Computed values

* ZnSnAsSb in #160, neutral missing antimony atom, 28-atom supercell, elemental reference states: DFT-PBE (remark: doubtful: it includes the strain energy of another functional's geometry) formation energy 0.68 eV
* wurtzite GaSb in P63mc, Ge substituting for Ga, 5.56% Ge: DFT (r2SCAN) unit cell dimension a 4.350 angstrom, unit-cell edge length c 7.117 angstrom, average bond length at the dopant site (4 nearest neighbors) 2.705 angstrom, relative change in volume per atom 1.043 %